Computed values

Formula & Case & Functional & Remark & O 1s BE shift (initial state only) vs. mean O BE of the defect-free film [eV] & Initial-state contribution to the O 1s binding energy shift, referenced to the same atom with no defect present [eV] \\
\hline
glassy InGaZnO4 & O atom (bonded to 2 In, 1 Ga and 1 Zn; 3.21 Å from the defect) at an O vacancy holding one H (charge +1; as H on metal; the missing O was bonded to 2 Ga and 1 Zn; nearest metals Zn at 2.2 Å, Ga at 2.2 Å, Ga at 2.4 Å, Zn at 2.8 Å and Ga at 3.2 Å) & DFT-r2SCAN & not checked against measurements; a learned potential made the glass; without the cell's charged background, about 0.2 eV higher per unit of positive charge; with the core hole its sign may differ & 0.24 & 0.23 \\